First-principles data

compound & symmetry & theory & shear modulus of elasticity [GPa] & modulus of elasticity [GPa] \\
\hline
ZnMn2WN4 & Pmn21 & DFT-r2SCAN & 49 & 132 \\
HfZnAl2 & P4/mmm & DFT-PBEsol & 84 & 202 \\
SnZnLi$_2$S$_4$ & No. 82 & r2SCAN+rVV10 & 20 & 52 \\
BeCaO$_2$ & No. 152 & DFT-r2SCAN & 86 & 216 \\